Computed values

1. tungsten [Im-3m], Ru substituting for W at a ⟨100⟩ edge dislocation, Burgers vector b = ⟨100⟩, ξ = ⟨011⟩, glide on (011), linear defect density of 1 per 8.9 Å: PBEsol distance between Ru and its closest neighboring atom at the core 2.54 angstrom, q_Löwdin(Ru) at the dislocation core 0.14 e, lowest-energy site to core center distance 1.7 angstrom, ΔV/V (Voronoi) of its most favorable site in the clean core -5.7 %
2. silicon [Fd-3m], Ru interstitial at the interstitial-type Frank partial dislocation, Burgers vector 1/3⟨111⟩, line along ⟨110⟩, fault plane (111), core structure: 5/7 ring, with every atom fourfold, one defect per 15.4 Å of line: r2SCAN shortest bond length of Ru at the dislocation core in the 0 charge state 2.32 angstrom, q_Löwdin(Ru) at the dislocation core, defect charge q = 0 0.10 e, distance of the lowest-energy site from the dislocation core centre, charge state 0 1.7 angstrom, excess Voronoi volume of its most stable site in the clean dislocation core, for charge state 0 0.9 %